| formula | symmetry | system | functional | remark | result | measured |
|---|---|---|---|---|---|---|
| CoNi8 | I4/mmm | - | r²SCAN | - | averaged Co self-IFC 161 N/m; averaged Ni self-IFC 169 N/m | - |
| HgCd2SeS2 | Cmc21 | electrons | HSE06 with spin–orbit coupling | - | thermopower at room temperature for a doping level of 1e+18 cm⁻³ -228 μV K⁻¹; thermopower at room temperature for a doping level of 1e+19 cm⁻³ -79 μV K⁻¹; thermopower at room temperature for a doping level of 1e+20 cm⁻³ -22 μV K⁻¹ | - |
| Ba7Cr(BO3)6 | P-1 | - | r²SCAN+U | - | phonon contribution to the Helmholtz free energy (T = 50 K) 82 meV atom⁻¹; phonon contribution to the Helmholtz free energy (T = 100 K) 80 meV atom⁻¹; phonon contribution to the Helmholtz free energy (T = 200 K) 68 meV atom⁻¹; phonon contribution to the Helmholtz free energy (T = 298 K) 49 meV atom⁻¹; phonon contribution to the Helmholtz free energy (T = 600 K) -41 meV atom⁻¹; phonon contribution to the Helmholtz free energy (T = 1000 K) -213 meV atom⁻¹ | - |
| ScIn3S6 | P21/m | - | r²SCAN | - | first moment of the normalized scandium partial phonon density of states 170 cm-1; first moment of the normalized indium partial phonon density of states 114 cm-1; first moment of the normalized sulfur partial phonon density of states 234 cm-1 | - |
| perovskite BiInO3 | Pna2_1 | - | r²SCAN | - | phonon contribution to the Helmholtz free energy (T = 50 K) 51 meV atom⁻¹; phonon contribution to the Helmholtz free energy (T = 100 K) 49 meV atom⁻¹; phonon contribution to the Helmholtz free energy (T = 200 K) 35 meV atom⁻¹; phonon contribution to the Helmholtz free energy (T = 298 K) 13 meV atom⁻¹; phonon contribution to the Helmholtz free energy (T = 600 K) -93 meV atom⁻¹; phonon contribution to the Helmholtz free energy (T = 1000 K) -291 meV atom⁻¹ | - |
| SrSi(PO4)2 | C2/m | - | r²SCAN | - | Fröhlich α (electrons) 3.02; electron polaron stabilization energy 191 meV; polaron mass for electrons 0.96 m₀; mean polar LO phonon energy 61 meV | - |
| Mg6CoO8 | Fm-3m | - | r²SCAN+U | - | cV(298 K) 0.810 J/(g K) | - |
| ZnGa2Te2S2 | P1 | - | r²SCAN with spin–orbit coupling | - | undoped conductivity σ divided by scattering time τ at 900 K 8.4e-05 ×10¹⁸ per Ω m s | - |
| Ca3ZrSi2O9 | P21/c | - | r²SCAN | - | ν of the strongest IR band 856 cm-1; highest infrared intensity among the vibrational modes 693 km/mol; infrared intensity sum 11561 km/mol; highest polar longitudinal optical phonon frequency 1090 cm-1 | - |
| HgCdTe2 | Cm | at 300 K | r²SCAN+rVV10 | - | ω at 50% κph accumulation 27 cm-1; ω at 90% κph accumulation 75 cm-1 | - |
| CsSb(PO4)2 | P-3 | - | r²SCAN | - | E_hull 0.0 meV atom⁻¹; cohesive energy of the solid 4.92 eV atom⁻¹; calculated density 3.91 g/cm³; energy of formation including the spin-orbit interaction -2.185 eV atom⁻¹ | - |
| ordered GeSe0.75S0.25 | P-1 | - | r²SCAN and r²SCAN+rVV10 | - | static dielectric constant κ 19.0 | - |
| Ag2PbGeS4 | Ama2 | - | r²SCAN | - | largest electro-optic tensor element rij 17.6 pm/V; largest product of the cubed refractive index and the Pockels coefficient 382 pm/V; maximum electro-optic figure of merit n³r/ε (ε along the field) 12.3 pm/V | - |
| Mn3TeO6 | R-3 | - | r²SCAN+U | - | E_hull 9 meV atom⁻¹; calculated density 5.28 g/cm³; energy of formation including the spin-orbit interaction -1.789 eV atom⁻¹ | density 5.31 g/cm³ (Mg3TeO6 type, X-ray density) |
| BaAl4Sb2O12 | I4/m | - | r²SCAN | - | u_rms,∥c(Ba, 298 K) 0.098 angstrom; Ba RMS displacement ⊥ c at 298 K 0.088 angstrom; u_rms,∥c(Al, 298 K) 0.054 angstrom; Al RMS displacement ⊥ c at 298 K 0.062 angstrom; u_rms,∥c(Sb, 298 K) 0.045 angstrom; Sb RMS displacement ⊥ c at 298 K 0.054 angstrom | - |
| HgP2 | Pna21 | - | r²SCAN | - | hole polaron binding energy (Fröhlich model) 8 meV; Fröhlich binding energy for electrons 4 meV | - |
| Nd3Au3Bi4 | I-43d | at 300 K | r²SCAN+rVV10 | - | third- to second-order force ratio F3/F2 in percent at classical thermal displacements 20; 4ph percentage of the scattering rate of heat-carrying modes 4; coherence contribution to lattice thermal conductivity in percent 10 | - |
| ordered CuBSe0.5S1.5 | C2 | calculated at 300 K | r²SCAN | - | lattice thermal conductivity 9.0 W/mK; phonon thermal conductivity of the isotopically pure crystal 9.2 W/mK; lattice contribution to the thermal conductivity with 100 nm grains 3.7 W/mK; lattice heat diffusivity 4.0 mm²/s; constant-volume volumetric heat capacity ρc_v 2.26 MJ/(m³ K); heat-capacity-weighted anharmonic linewidth (% of frequency) 1.7 | - |
| Sc2SeO6 | P321 | - | r²SCAN | - | u_rms,∥c(Sc, 298 K) 0.067 angstrom; Sc RMS displacement ⊥ c at 298 K 0.068 angstrom; u_rms,∥c(Se, 298 K) 0.059 angstrom; Se RMS displacement ⊥ c at 298 K 0.056 angstrom; u_rms,∥c(O, 298 K) 0.080 angstrom; O RMS displacement ⊥ c at 298 K 0.078 angstrom | - |
| Er3Au3Sb4 | I-43d | at 600 K | r²SCAN | - | ω at 50% κph accumulation 25 cm-1; ω at 90% κph accumulation 69 cm-1 | - |
| Sc3MgRu2 | P4/mmm | - | r²SCAN | - | Drude plasma energy 4.7 eV; rms Fermi velocity √⟨v_F²⟩ 0.54 ×10⁶ m/s; spin-summed Fermi-level DOS 0.56 per eV per atom; EPC constant λ 0.24; electron–phonon transport coupling constant λtr 0.24; phonon energy at which the cumulative transport electron-phonon coupling reaches half its total 20 meV | - |
| GaSiSe | R-3m | - | r²SCAN+rVV10 and r²SCAN | - | Fröhlich α (electrons) 0.182; electron polaron stabilization energy 5.2 meV; polaron mass for electrons 0.15 m₀; Frohlich coupling strength for holes 0.331; polaron binding energy Ep (holes) 9.6 meV; polaron-renormalized hole effective mass 0.29 m₀ | - |
| C6H10S | C2/c | - | r²SCAN+rVV10 | - | phonon cutoff frequency 3206 cm-1; ⟨ωph⟩ 1235 cm-1; Debye temperature from the mean phonon frequency 2369 K; widest phononic band gap 1333 cm-1; energy of zero-point lattice vibrations 229.6 meV atom⁻¹; cV(298 K) 1.33 J/(g K) | - |
| La3IrO7 | Cmcm | - | PBEsol+U | has imaginary modes; without LO-TO splitting | highest optical phonon frequency at Γ 665 cm-1 | - |